PBE+D3 gives CdCl2-type CoCl2 in R-3m (remark: D3 may have made this false; of the electrons alone, at long wavelengths) an optical index n of 2.76 and a double refraction of 1.17. In experiments on it, the refractive index is 1.51 (at 630 nm).